Gd$_2$AuGe (Amm2) by r2SCAN meta-GGA => shear modulus 40 GPa, E-modulus 102 GPa
Cu$_7$NiCr$_8$O$_{32}$ (P$\bar{1}$) by r²SCAN+U => shear modulus 42 GPa, E-modulus 107 GPa
Ba$_2$Mg$_3$F$_{10}$ (C2/m) by r2SCAN meta-GGA => shear modulus 38 GPa, E-modulus 98 GPa
NaCaAlSi$_2$O$_7$ (Cmm2) by r2SCAN meta-GGA => shear modulus 48 GPa, E-modulus 121 GPa
BaPdGe (P2$_1$3) by r2SCAN meta-GGA => shear modulus 21 GPa, E-modulus 58 GPa
arsenic pentaselenide (Fdd2) by r2SCAN meta-GGA => shear modulus 5 GPa, E-modulus 11 GPa
NbSn (P2$_1$3) by r2SCAN meta-GGA => shear modulus 46 GPa, E-modulus 124 GPa
CsCl-type LuAu by r2SCAN meta-GGA => shear modulus 41 GPa, E-modulus 108 GPa